First-principles data

* RbCs3H4 in Pm-3m: DFT-r2SCAN calculated electronic band gap 2.2 eV